G0W0@ωB97X-D3(BJ)//ωB97X-D3(BJ) predicts that gaseous SiCl3(acac) (name: (acetylacetonato)trichlorosilane) (remark: not checked against measurements) has an E_B of occupied level 21 (numbered from the HOMO, degenerate levels grouped) of 20.6 eV, an E_B of occupied level 22 (numbered from the HOMO, degenerate levels grouped) of 23.8 eV, an E_B of occupied level 23 (numbered from the HOMO, degenerate levels grouped) of 23.9 eV, an E_B of occupied level 24 (numbered from the HOMO, degenerate levels grouped) of 24.7 eV, an E_B of occupied level 25 (numbered from the HOMO, degenerate levels grouped) of 25.1 eV and an E_B of occupied level 26 (numbered from the HOMO, degenerate levels grouped) of 25.4 eV.
G0W0@ωB97X-D3(BJ)//ωB97X-D3(BJ) gives gaseous Si(CH2Ph)F3 (name: (benzyl)trifluorosilane) (remark: not checked against measurements) an E_B of occupied level 21 (numbered from the HOMO, degenerate levels grouped) of 22.5 eV, an E_B of occupied level 22 (numbered from the HOMO, degenerate levels grouped) of 23.7 eV, an E_B of occupied level 23 (numbered from the HOMO, degenerate levels grouped) of 24.7 eV, an E_B of occupied level 24 (numbered from the HOMO, degenerate levels grouped) of 26.8 eV, an E_B of occupied level 25 (numbered from the HOMO, degenerate levels grouped) of 37.6 eV and an E_B of occupied level 26 (numbered from the HOMO, degenerate levels grouped) of 38.4 eV.